| formula | symmetry | system | method | remark | result |
|---|---|---|---|---|---|
| Ir interstitial in a-Al2O3 | - | charge state 0, averaged over the lowest-energy site in each cell | DD-PBE0 on r²SCAN geometries | not checked against measurements; a learned potential made the glass | solution energy referenced to the isolated Ir atom -2.00 eV |
| wurtzite AlN | #186 | point defect O_{i}, using elemental reference phases for the atomic chemical potentials | rev-vdW-DF2 with HSE06 band edges | a lower state may be missing; not checked against measurements | ΔHf (EF = E_VBM + Eg/2) 1.37 eV; preferred defect charge q with the electron chemical potential at mid-gap 0.00 e |
| 180° DW on (010) in o-Zr0.75Hf0.25O2 (Pca21) | - | with the tetragonal pattern kept and the polar layers in register, cations ordered with one Hf in each 12-atom cell | DFT-PBEsol | not checked against measurements | EDW 335.5 mJ/m²; barrier for the whole wall to move one step, with oxygen staying in its cation tetrahedron 27.2 mJ/m²; change of P across the DW, with O remaining inside its cation tetrahedron 108.9 μC/cm² |
| aqueous conversion of [Ru(C2H3O2)2(H2O)4]⁺ (octahedral, doublet, ligand bound by 2 carboxyl O) to [Ru(C2H3O2)2(H2O)3]⁺ (octahedral, doublet, ligand bound by 3 carboxyl O) | - | balanced by liquid water; ligand, in any protonation state: acetate | r²SCAN-D4/SMD//B3LYP-D4 with no outer waters | not checked against measurements | standard Gibbs energy change (ΔG°, 25 °C) 11.2 kJ/mol |
| amorphous Si3N4 with 4.3 NH2 and 4.3 NH per nm² | - | reaction [C2H3O2]* + Mo(C6H6)2 → [C2H3O2]Mo(C6H6)* + C6H6 at a full inhibitor layer of acetic acid (bound by AcOH + NH2* → C2H3O2* + NH3; 4.3 per nm²), 1.16 nm² cell | HSE06-D3(BJ)//r²SCAN+rVV10 | not checked against measurements; from a constrained structure, not a true saddle; its edge-sharing tetrahedra may be unusually reactive; one patch of a glass that a learned potential made; the slab has a lower form; the true top may be higher | surface reaction barrier starting from the adsorbed state 0.85 eV |
| anatase TiO2 | I41/amd | interstitial Zr, in the lowest form on its migration path | DFT-r2SCAN | not checked against measurements | Ω_rel for q = +4 with EF at the valence-band maximum 26.4 Å^3; ΔV_rel (q = +4, EF = EC) 24.2 Å^3 |
| Si(100)-(2×1), with one OH and one H on each dimer, and every OH on the same side of the row, after replacing 3.4 OH per nm² by Cl | - | 1.18 nm² cell | r²SCAN+rVV10 | - | no. of broken back bonds (whole cell) 0.0 |
| NiSi(102) surface | #62 | outer planes as cut: Ni/Ni/Si/Ni at depths of 0.0/0.6/1.2/1.3 Å, axes: 5.2 × 3.4 × 5.6 Å | optB88-vdW//rev-vdW-DF2 | not checked against measurements | surface energy (at mid-range chemical potentials) 2.11 J/m² |